Simulation summary

When a neutral Sn-on-Ta antisite in TaSnS₂Se₂ (P3̄m1) (24-atom cell) is calculated with revTPSS, the N(E) within ~0.4 eV of EF is 0.261 states/eV per atom.

When Fe₆Pt₅Ni (Immm) is calculated with DFT (r2SCAN), the N(E) within ~0.4 eV of EF is 0.623 states/eV per atom, the spin polarization ratio near the Fermi energy is -54.65 % and the maximum local spin moment is 3.256 μB.

When K incorporated on the Ba sublattice in Ba₂IrCuO₆ (I4/m) (1 in 6) is calculated with DFT (r2SCAN) (remark: not the ground state), the N(E) within ~0.4 eV of EF is 0.372 states/eV per atom, the spin polarization ratio near the Fermi energy is 58.83 %, the total spin moment per cell is 10.82 μB and the maximum local spin moment is 1.206 μB.

We ran SOGGA on 9R-BaRuO3 (R-3m) and found that its N(E) within ~0.4 eV of EF is 0.604 states/eV per atom.

We ran hybrid DFT (HSE06) on a neutral interstitial C atom in Ti₄SbN₂S (P6̄m2) (32-atom cell) and found that its N(E) within ~0.4 eV of EF is 0.320 states/eV per atom.

We ran r2SCAN+SOC on a neutral In vacancy in Sr₅Ag₂In (Fmmm) (32-atom cell) and found that its N(E) within ~0.4 eV of EF is 0.751 states/eV per atom.

We ran DFT (PBEsol) on ZrAgCu (P-6m2) and found that its N(E) within ~0.4 eV of EF is 0.643 states/eV per atom.

We ran DFT (r2SCAN) on Si incorporated on the Fe sublattice in L12 Fe₃Pt (1 in 24) and found that its N(E) within ~0.4 eV of EF is 0.777 states/eV per atom, its spin polarization ratio near the Fermi energy is -68.70 % and its maximum local spin moment is 3.008 μB.

When In₃Te (R3̄m) is calculated with BEEF-vdW, the N(E) within ~0.4 eV of EF is 0.423 states/eV per atom.

We ran r2SCAN+rVV10 on a neutral C vacancy (next to 3 Cr and 3 Ta) in TaCr₃Al₂C₂ (P3m1) (32-atom cell) and found that its N(E) within ~0.4 eV of EF is 0.613 states/eV per atom.

We ran DFT (r2SCAN) on Cr incorporated on the vanadium sublattice in V₃Te (Pm3̄n) (1 in 24) and found that its N(E) within ~0.4 eV of EF is 0.636 states/eV per atom.

When Sb incorporated on the Ge sublattice in Ti₄AlGeC₂ (P6̄m2) (1 in 4) is calculated with DFT (LDA), the N(E) within ~0.4 eV of EF is 0.413 states/eV per atom.

When Sc₄Os₇Ge₆ (Im3̄m) is calculated with BEEF-vdW, the N(E) within ~0.4 eV of EF is 0.733 states/eV per atom.

When Sc incorporated on the Zr sublattice (14-fold site) in Zr₆FeSb₂ (P31m) (1 in 18) is calculated with r2SCAN+SOC, the N(E) within ~0.4 eV of EF is 0.910 states/eV per atom.

We ran HISS on Y₆RhZn (C2/m) and found that its N(E) within ~0.4 eV of EF is 0.825 states/eV per atom.

When 2H-TaSe2 (P63/mmc) is calculated with DFT (LDA), the N(E) within ~0.4 eV of EF is 0.683 states/eV per atom.